Calculated properties

Formula & Symmetry & Case & Method & Remark & Result & experiment \\
\hline
In2SSiTe2 & Fmm2 & - & DFT-PBEsol & - & calculated VBM–CBM gap 0.00 eV & - \\
Sr-Ag compound Sr2Ag & C2/m & (001)-oriented surface, film 7.5 angstroms in thickness & DFT (r2SCAN) & - & work function 2.61 eV & - \\
Mn-Cu-Ga compound MnCuGa & P-62m & germanium substituting for gallium (GeGa), on 1 of 9 sublattice sites & DFT (r2SCAN) & - & N(E) within ~0.4 eV of E_F 0.435 states/eV per atom; spin polarisation near the Fermi level -33.44 %; largest atomic spin magnetic moment 3.536 μB & - \\
barium titanium oxide (BaTiO3) & C2/m & (001)-oriented surface, film 12.1 angstroms in thickness & DFT-PBEsol & - & electron affinity χ 2.90 eV & BaTiO3 (P4mm): electron affinity = 3.82 eV \\
Ba3Ag7In2 & R-3m & - & DFT-PBEsol & without LO-TO splitting & highest-frequency Γ mode without LO–TO splitting 159 cm^-1 & - \\
CsH6KSi(110) slab & F-43m & film 11.4 angstroms in thickness & DFT (r2SCAN) & - & electron affinity χ 1.76 eV & - \\
Rh-Cu compound Rh5Cu & C2/m & (110)-oriented surface, film 6.8 angstroms in thickness & AM05 & doubtful: it includes the strain energy of another functional's geometry & specific surface energy 2.87 J/m^2 & - \\
calcium palladium silicide (Ca2Pd2Si) & Fdd2 & scandium substituting for calcium (ScCa), on 1 of 12 sublattice sites & r2SCAN+rVV10 & doubtful: it includes the strain energy of another functional's geometry & substitution energy E_sub 0.39 eV & - \\